Calculated properties

crystal; symmetry; system; method; lowest q = 0 optical phonon frequency ν_opt (minus sign if imaginary) [cm-1]
Pt3CuAl2; P3m1; +3.6% biaxial strain in the (0001) plane, other dimensions held; PET-MAD-S 1.6 (machine-learned potential); 36.55
HfSH2; No. 31; at the lattice parameters of HfSeH2; HSE06; 69.82